| compound | case | theory | remark | free surface segregation energy E_seg (bulk Cu substitutional reference, most stable site on either fracture surface, exothermic negative) [eV] |
|---|---|---|---|---|
| Zr solute at a Σ27 [1-10](115) symmetric tilt GB in FCC Cu | 1 solute atom per 1.00 nm² | r2SCAN | not checked against measurements | -0.62 |